Simulation summary

When P_Se (site 3 of 4) in Cd₅HgSe₆ [No. 146] (1 out of 12) is calculated with r2SCAN+D3(BJ), the substitution energy is 2.32 eV. We ran PET-OMat-S (machine-learned potential) on Bi substituting for As in ScAsS3 [Pnma] (1 in 8) (remark: doubtful: it includes the strain energy of another functional's geometry) and found that its substitution energy is -0.66 eV. We ran BLYP on P_Si in Ge₅Si [No. 157] (1 out of 6) (remark: doubtful: it includes the strain energy of another functional's geometry) and found that its substitution energy is 0.17 eV. We ran PET-OMat-S (machine-learned potential) on Gd substituting for La in fergusonite LaNbO4 [C2/c] (1 in 4) (remark: doubtful) and found that its substitution energy is 0.29 eV. We ran PBEsol on Pb_In (site 1 of 5) in Cu₁₁In₉ [No. 10] (1 out of 18) (remark: doubtful) and found that its substitution energy is 0.80 eV. When Au substituting for Pd in TiPd2 [I4/mmm] (1 in 18) is calculated with PET-OMat-S (machine-learned potential), the substitution energy is 0.05 eV. When Ga_Pd in PdSe₂ [No. 205] (1 out of 8) is calculated with r2SCAN+SOC, the substitution energy is 0.22 eV. We ran r2SCAN+rVV10 on Cu_Fe in cubic perovskite SrFeO₃ (1 out of 8) (remark: doubtful) and found that its substitution energy is 3.23 eV. When P_S in Ag₂CdSnS₄ [No. 121] (1 out of 16) is calculated with r2SCAN, the substitution energy is 1.61 eV. We ran PBEsol on Zn substituting for Ge in NbGe2 [P3212] (1 in 18) and found that its substitution energy is 0.40 eV. When Bi substituting for Sb (8-fold site) in BaCaZnSb2 [Cmc21] (1 in 12) is calculated with HSE06, the substitution energy is 0.41 eV. When Si_Ga in V₄NiGaC₂ [No. 187] (1 out of 4) is calculated with PBEsol, the substitution energy is -0.11 eV. When Sb_V in 1T-VS₂ (1 out of 9) is calculated with MACE-MPA-0 (machine-learned potential) (remark: doubtful: it includes the strain energy of another functional's geometry), the substitution energy is 2.56 eV. When Ir_Cu (site 2 of 2) in kesterite-type Cu₂ZnGeTe₄ (1 out of 8) is calculated with LDA (remark: doubtful: it includes the strain energy of another functional's geometry), the substitution energy is 1.38 eV. We ran HSE06 on Y_La in CsLaSTe [No. 160] (1 out of 13) and found that its substitution energy is 0.34 eV. We ran optPBE-vdW on Zn_Cu in SrCu₂O₂ [No. 141] (1 out of 12) (remark: doubtful: it includes the strain energy of another functional's geometry) and found that its substitution energy is 0.66 eV. We ran MACE-MPA-0 (machine-learned potential) on Na_Li in LiUO₃ [No. 161] (1 out of 8) and found that its substitution energy is 0.59 eV. We ran HSE06 on Al_Sn in PbSnS₃ [No. 62] (1 out of 8) (remark: doubtful: it includes the strain energy of another functional's geometry) and found that its substitution energy is -0.55 eV. We ran PET-OMat-S (machine-learned potential) on Fe_Mn in MnPdTe [No. 160] (1 out of 8) and found that its substitution energy is 0.99 eV. When Al_In in Cu₂InGaTe₄ [No. 121] (1 out of 4) is calculated with PET-OMAD-S+D3(BJ) (machine-learned potential), the substitution energy is -0.19 eV. We ran HSE06 on Zn substituting for Li in NaLiPo [P4/nmm] (1 in 8) (remark: doubtful: it includes the strain energy of another functional's geometry) and found that its substitution energy is 2.23 eV. When Bi_Cd (site 3 of 3) in MgCd₅Te₆ [No. 3] (1 out of 10) is calculated with r2SCAN (remark: doubtful), the substitution energy is 2.23 eV. We ran r2SCAN on Cd substituting for Cu in MgCu2SiS4 [Pmn21] (1 in 8) and found that its substitution energy is 1.72 eV. We ran rVV10 on Cr_Mo (next to 6 S) in NbMo₃S₇Se [No. 6] (1 out of 6) and found that its substitution energy is 0.77 eV.